{"formula": "CoNi₅", "sg": "Cmmm, #65", "xc": "SevenNet-0 (machine-learned potential)", "ΔHf [eV per atom]": 0.03}
{"formula": "Hf₄S₇Se", "sg": "Cm, #8", "xc": "r2SCAN+D3(BJ)", "ΔHf [eV per atom]": -1.85}
{"formula": "Cu₂MgO₁₄P₄Zn", "sg": "C2, #5", "xc": "BEEF-vdW", "remark": "doubtful: it includes the strain energy of another functional's geometry", "ΔHf [eV per atom]": -1.94}
{"formula": "Ge₄Y₅", "sg": "C2/m, #12", "xc": "optB88-vdW", "remark": "doubtful: it includes the strain energy of another functional's geometry", "ΔHf [eV per atom]": -0.84}